DFT results

vdW-DF2 predicts that the Se_P defect in GaAlPSb in R3m, no. 160 (substituted fraction x = 1/7) (remark: doubtful) has a density of states N(E) averaged over approximately EF ± 0.4 eV of 0.113 states/eV per atom.

BLYP gives C15b HfNi5 (remark: doubtful) a density of states N(E) averaged over approximately EF ± 0.4 eV of 1.089 states/eV per atom and a spin polarization around the Fermi energy of -2.38 %.

DFT-PBEsol gives YNi2Si2 in I4/mmm, no. 139 a density of states N(E) averaged over approximately EF ± 0.4 eV of 0.596 states/eV per atom.

PW91 predicts that the P_Sn defect (next to 4 Si) in Si3GeSn2 in P3m1, no. 156 (12.5% P doping) has a density of states N(E) averaged over approximately EF ± 0.4 eV of 0.175 states/eV per atom.